First-principles data

We ran r²SCAN molecular dynamics on the recoil ejection of S from the surface of initially clean Mo(100) surface with S at a coverage of 5.1 × 10¹⁴ cm⁻² (7.471 eV primary knock-on atom S in the topmost position, 5 S–Mo bonds to the slab, directed along the normal toward vacuum, 0.79 nm² cell, 0 K, one simulation) and found that its vertical rise Δz of S at 96.02 fs is 3.53 Å.